DFT results

formula & case & theory & remark & result \\
\hline
α-cristobalite SiO2(101) with 4.9 single silanols per nm² & reaction O-H* + B(OiPr)3 → O-B(OiPr)2* + iPrOH (first ligand exchange), 1.63 nm² cell & rev-vdW-DF2//r2SCAN+rVV10 & not checked against measurements & adsorption energy before reaction (negative if bound) -0.94 eV; reaction energy (from the separated reactants to the separated products) -0.50 eV; reaction energy (from the separated reactants to the adsorbed products, before desorption) -1.12 eV; desorption energy of the gaseous product 0.62 eV \\
Si(110) with a full monolayer of H, one bound to each top Si atom & Ru atom (bonded to 4 O) of intact adsorbed RuO4, coverage 0.80 per nm² & HSE06 ΔSCF on r2SCAN+rVV10 geometries & not checked against measurements; at best metastable, as a reacted form is lower; a bond of the surface opens; less sure, as electrons probably drifted into a level that the hole pulls down; less sure for a transition metal in a compound & core-level Ru 3d5/2 binding-energy shift (relative to Ru bonded to 4 O in gaseous RuO4) -6.80 eV \\
V_O with added H near the a-Al$_2$O$_3$/a-InGa$_3$Zn$_2$O$_8$ interface & 2.0 Å into the amorphous Al2O3 from interface 1 & HSE & one site in one model; the defect moves or rebonds away from this site; an unsure charge correction; a lower structure may be missing; the passivant doesn't stay bonded at the defect; includes a wider rearrangement of the stack; not checked against measurements & binding energy (positive if bound) relative to a free H atom (Fermi level at the VBM of amorphous InGa3Zn2O8) 5.62 eV; binding energy (positive if bound) relative to a free H atom (Fermi level at mid-gap of amorphous InGa3Zn2O8) 4.19 eV; binding energy (positive if bound) relative to a free H atom (Fermi level at the CBM of amorphous InGa3Zn2O8) 2.76 eV \\
monoclinic gallia & O-site Si, threefold (two tetrahedral Ga neighbors) O site, neutral, Si relaxed off the site, 1e20 defects/cm³ & PBEsol (partly with r2SCAN force constants) + T-matrix and Boltzmann transport & the same calculation in r2SCAN missed its lab check; the longest shear waves are probably too slow & mean phonon-defect scattering rate (1 THz) 0.69 ns⁻¹ \\